[PBE] MgAl2HfO6 in Imm2: unit-cell edge length a = 5.187 Å, lattice parameter b = 7.559 Å, c = 4.974 Å, D_calc = 6.007 g/cm^3, mean NN distance = 1.918 Å
[r2SCAN] AgDyO2 in I4_1/amd: volume = 14.4 Å³/atom
[PBEsol] yttrium(III) phosphide (YP) in Fm-3m: K0 = 92 GPa
[PBE+D3(BJ)] 3R-molybdenum(IV) selenide in R3m, biaxially strained by -1.5% in the (0001) plane: hole effective mass (harmonic mean over directions) = 1.017 m_0, elastic strain energy = 6.434 meV/atom, average in-plane stress (tensile positive) = -3.443 GPa; vs experiment: MoSe2 (phase not stated): hole mass = 0.67 m_e (monolayer, spin-resolved, lighter of two spin-split valence bands)
[PBEsol] Zr3SiO8 in P-43m, in the unit cell of Zr3TiO8: static dielectric constant = 21.2
[MACE-MPA-0 (machine-learned potential)] BaHfNi4Al6 in P6/mmm, uniaxial strain ∥ [1-100]: -3%, transverse dimensions constant: elastic strain energy = 7.327 meV/atom, σ (uniaxial, tension positive) = -5.073 GPa
[rev-vdW-DF2] hydrogen (H) in Cmmm: D_calc = 0.119 g/cm^3, mean NN distance = 0.750 Å, shortest interatomic distance involving H = 0.750 Å; vs experiment: H2 (solid, P63/mmc): density = 86.79 kg/m³ (13.947 K, solid at triple point)
[vdW-DF] Pt2Pd3RuSi3 in Pm, -2.25% uniaxial strain along [100]: DOS within ~0.2 eV of EF = 0.394 states/eV per atom
[SevenNet-0 (machine-learned potential)] PbFe2ZrO6 in R3, uniaxial [0001] strain of +2%: volume = 12.6 Å³/atom
[WC] Ti4FeS8 in F-43m: DOS within ~0.4 eV of EF = 0.645 states/eV per atom, spin polarisation of the electronic states near the Fermi level = -44.66 %, largest local magnetic moment (spin contribution) = 2.917 μ_B
[PBE] PtNi3 in Cmmm: DOS within ~0.2 eV of EF = 1.527 states/eV per atom, mean magnitude of the group velocity on the Fermi surface = 2.487 10⁵ m/s, spin polarisation of the electronic states near the Fermi level = -68.46 %, largest local magnetic moment (spin contribution) = 0.803 μ_B
[PET-OMat-S (machine-learned potential)] Ge2SiC3 in Cm: lowest Γ-point phonon frequency excluding acoustic modes (imaginary reported as negative) = 11.70 1/cm
[revTPSS] BaSrHf2O6 in P4/mmm, +2% biaxial strain in the (001) plane, other dimensions held: electron effective mass m* = 0.49 m_0
[rVV10] ordered Ge0.25Sn0.75O in P4mm (remark: doubtful): hole effective mass (harmonic mean over directions) = 2.219 m_0
[LDA] α-alane (aluminum trihydride) (remark: without LO-TO splitting): ω_max(Γ) = 1895 1/cm
[r2SCAN+D4] In3GaSe4 in P3m1 (remark: doubtful: it includes the strain energy of another functional's geometry): heat of formation = -0.65 eV per atom